Simulation summary

According to GGA-PBEsol, scheelite strontium tungstate (I4_1/a) has a highest phonon at Γ with LO-TO splitting of 915 cm⁻¹.

At the r²SCAN level, zircon-type yttrium orthophosphate shows a highest phonon at Γ with LO-TO splitting of 1184 cm⁻¹.

According to SCAN, rocksalt titanium mononitride (remark: the same as without the splitting, since it is a metal in SCAN) has a highest phonon at Γ with LO-TO splitting of 531 cm⁻¹.

According to GGA-PBEsol, zircon-type ScPO4 (I41/amd) has a highest phonon at Γ with LO-TO splitting of 1176 cm⁻¹.

Experiment gives NaCl (Fm-3m) a zone-centre LO phonon of 33 meV. According to PBE0, rocksalt table salt has a highest phonon at Γ with LO-TO splitting of 255 cm⁻¹ and a LO phonon at Γ of 255 cm⁻¹.

According to r2SCAN0, scheelite-type barium molybdate has a highest phonon at Γ with LO-TO splitting of 956 cm⁻¹.

According to AM05, T′-neodymium cuprate (I4/mmm) (remark: the same as without the splitting, since it is a metal in AM05) has a highest phonon at Γ with LO-TO splitting of 507 cm⁻¹.

In experiments on LiBr (Fm-3m), the zone-centre LO phonon is 325 cm⁻¹ (NaCl type, infrared reflectivity oscillator fit). According to r2SCAN+D4, rocksalt lithium bromide has a highest phonon at Γ with LO-TO splitting of 339 cm⁻¹ and a LO phonon at Γ of 339 cm⁻¹.

At the GGA-PBE level, vanadium aluminum carbide MAX phase (P6_3/mmc) (remark: the same as without the splitting, since it is a metal in PBE) shows a highest phonon at Γ with LO-TO splitting of 696 cm⁻¹.

At the r2SCAN0 level, tetragonal WOCl4 (tungsten(VI) oxytetrachloride) (I4) shows a highest phonon at Γ with LO-TO splitting of 987 cm⁻¹.